[HSE06 hybrid DFT] Ti3WAl2C2 in P3m1, (11-20) surface, 7.5 Å film (remark: doubtful: it includes the strain energy of another functional's geometry): surface energy = 2.78 J/m²
[r2SCAN meta-GGA] SrRhGa(101) in No. 129, 15.0 Å thick film: surface energy = 1.06 J/m²
[DFT (PBEsol)] NbRu4CuAl4 in Amm2, (010) surface, 6.3 Å film: surface energy = 2.33 J/m²
[HSE06 hybrid DFT] Ca₈PtIn₂(001) in No. 12, 6.7 Å thick film (remark: doubtful: it includes the strain energy of another functional's geometry): surface energy = 0.68 J/m²
[rev-vdW-DF2] CuGe₂P₃(100) in No. 44, 7.6 Å thick film (remark: doubtful: it includes the strain energy of another functional's geometry): surface energy = 0.91 J/m²
[SevenNet-l3i5 (machine-learned potential)] MgYNiCu(110) in No. 216, 11.4 Å thick film: surface energy = 0.74 J/m²
[DFT (PBEsol)] Sc₅Ga₂N₇(100) in No. 12, 9.8 Å thick film (remark: doubtful: the cell, or its vacuum, may be too small for this result): surface energy = 1.61 J/m²
[HSE12] MgHg₂SSe₂(110) in No. 36, 12.6 Å thick film (remark: doubtful: it includes the strain energy of another functional's geometry): surface energy = 0.32 J/m²
[r2SCAN+SOC] TiPdZn₂(110) in No. 216, 6.5 Å thick film: surface energy = 1.65 J/m²
[r2SCAN meta-GGA] Sc₅NiAg₄(110) in No. 123, 4.6 Å thick film: surface energy = 1.19 J/m²
[SG4] HfZrMo(100) in No. 107, 6.7 Å thick film (remark: doubtful: it includes the strain energy of another functional's geometry): surface energy = 2.21 J/m²
[r2SCAN meta-GGA] MgTaRu₂(110) in No. 225, 4.4 Å thick film: surface energy = 2.34 J/m²
[MACE-MPA-0 (machine-learned potential)] Ba₂CuZn(110) in No. 38, 9.8 Å thick film: surface energy = 0.34 J/m²
[rev-vdW-DF2] Mg₃Zr₄(0001) in No. 176, 9.9 Å thick film (remark: doubtful: it includes the strain energy of another functional's geometry): surface energy = 1.34 J/m²
[r2SCAN+SOC] Y6PtZn5 in Cmmm, (010) surface, 22.3 Å film (remark: doubtful: it includes the strain energy of another functional's geometry): surface energy = 1.19 J/m²
[DFT (PBEsol)] silver thioarsenate(100) in No. 31, 15.5 Å thick film: surface energy = 0.32 J/m²
[PET-MAD-S 1.6+D3(BJ) (machine-learned potential)] BiSF(112̄0) in No. 186, 4.0 Å thick film: surface energy = 0.45 J/m²
[PET-MAD-S 1.6 (machine-learned potential)] Zr₂Ti₄MoN₇(001) in No. 12, 13.5 Å thick film: surface energy = 1.79 J/m²
[DFT (PBEsol)] RhNiCuGa in F-43m, (110) surface, 6.1 Å film: surface energy = 1.98 J/m²
[r2SCAN meta-GGA] Ni₇In₃(010) in No. 12, 5.7 Å thick film: surface energy = 1.66 J/m²
[r2SCAN+SOC] Nb₃WMo₈(001) in No. 71, 9.5 Å thick film (remark: doubtful: it includes the strain energy of another functional's geometry): surface energy = 3.61 J/m²
[r2SCAN+D3(BJ)] vacancy-ordered double perovskite cesium hexabromostannate(111) in No. 225, 6.2 Å thick film (remark: doubtful: it includes the strain energy of another functional's geometry): surface energy = 0.14 J/m²
[DFT (PBEsol)] CdZn₃Se₂Te₂(010) in No. 8, 6.3 Å thick film: surface energy = 0.31 J/m²
[DFT (PBEsol)] Mn4GaAl5 in C2/m, (100) surface, 11.8 Å film: surface energy = 2.12 J/m²